{"formula": "AuIn2AsS2", "sg": "I-4m2", "xc": "DFT-r2SCAN", "crystallographic density D_x [g/cc]": 6.124, "mean nearest-neighbor separation [Å]": 2.536, "unit-cell edge length a [Å]": 4.194, "unit-cell edge length c [Å]": 17.44, "average distance from the Au site to its 4 nearest neighbors [Å]": 2.513}
{"formula": "Cu2Mo5", "sg": "C2/m, #12", "xc": "optB88-vdW", "remark": "doubtful: it includes the strain energy of another functional's geometry", "ΔE_f [eV atom⁻¹]": 0.31}
{"formula": "SSe9Ti3Zr2", "sg": "P3m1, #156", "xc": "rev-vdW-DF2", "ΔE_f [eV atom⁻¹]": -1.25}
{"formula": "Y5Se7", "sg": "C2/m", "xc": "DFT-HSE06", "D(E) averaged from about 0.4 eV below to about 0.4 eV above E_F [states/eV per atom]": 0.154}
{"formula": "AlNbPt", "sg": "P-62m, #189", "xc": "DFT-PBEsol", "ΔE_f [eV atom⁻¹]": -0.62}
{"formula": "L12 Fe3Ga", "xc": "DFT-PBEsol", "bulk modulus B_0 [GPa]": 189}
{"formula": "Mo2Ir3Zn", "sg": "P4/mmm", "xc": "MACE-MPA-0 (machine-learned potential)", "minimum optical phonon frequency ω_min at the Γ point (imaginary modes negative) [cm⁻¹]": 75.07}
{"formula": "Nb7Ta3", "sg": "C2/m, #12", "xc": "DFT-r2SCAN", "V/N [A^3/atom]": 18.0}
{"formula": "Cl6KNaPu", "sg": "Cm, #8", "xc": "MACE-MPA-0 (machine-learned potential)", "V/N [A^3/atom]": 33.8}
{"formula": "Cr5Ir", "sg": "P4/mmm, #123", "case": "(001) in-plane biaxial strain of +3%", "xc": "DFT-PBEsol", "remark": "doubtful", "net spin moment [μ_B/atom]": 0.29}
{"formula": "ZrTa2Al4", "sg": "I4/mmm", "xc": "SevenNet-0 (machine-learned potential)", "ΔE_f [eV atom⁻¹]": -0.33}
{"formula": "Ba2MgO6Se", "sg": "Fm-3m, #225", "case": "(001) in-plane biaxial strain of +1.2%", "xc": "DFT-r2SCAN", "V/N [A^3/atom]": 12.8}
{"formula": "O2Si", "sg": "P21, #4", "xc": "DFT-HSE06", "remark": "doubtful", "hole conductivity effective mass (directional harmonic mean) [mₑ]": 2.284}
{"formula": "Co2PtPd", "sg": "Pmmm", "xc": "DFT-PBEsol", "remark": "without LO-TO splitting", "highest-frequency Γ mode without LO–TO splitting [cm⁻¹]": 233}
{"formula": "CI2Se4", "sg": "Pna21, #33", "xc": "HSE06+D3", "effective mass of electrons [mₑ]": 0.47}
{"formula": "Pb3S2Se3Sn2", "sg": "R3m, #160", "xc": "DFT-PBEsol", "ΔE_f [eV atom⁻¹]": -0.50}
{"formula": "Cu8Sn3", "sg": "C2/m, #12", "xc": "DFT-r2SCAN", "ΔE_f [eV atom⁻¹]": 0.10}
{"formula": "Al2Ca2MgTl4", "sg": "P-1, #2", "case": "P-1 chemical order, 33% hetero-pairs", "xc": "DFT-PBEsol", "D(E) averaged from about 0.4 eV below to about 0.4 eV above E_F [states/eV per atom]": 0.407, "total energy with respect to the C2/m-ordered phase [meV atom⁻¹]": 19.90}
{"formula": "GaIn3N4", "sg": "R-3m, #166", "case": "at 5 GPa", "xc": "optB88-vdW", "calculated min. direct gap [eV]": 0.642}
{"formula": "ClLa2O4Sm", "sg": "P4/mmm, #123", "xc": "SevenNet-l3i5 (machine-learned potential)", "ΔE_f [eV atom⁻¹]": -3.28}
{"formula": "Ca2ZrTiO6", "sg": "P4/mmm", "xc": "DFT-r2SCAN", "calculated min. direct gap [eV]": 2.438}
{"formula": "Cd3HgS2Se2", "sg": "R3m, #160", "xc": "TASK", "calculated min. direct gap [eV]": 1.206}
{"formula": "Al6Si5", "sg": "R-3c, #167", "case": "uniaxial [0001] strain of -1%", "xc": "MN12-SX", "effective mass of electrons [mₑ]": 0.45}
{"formula": "Nb2VS4Te2", "sg": "P3m1", "xc": "HSE06+D3(BJ)", "net spin moment [μ_B/atom]": 0.32}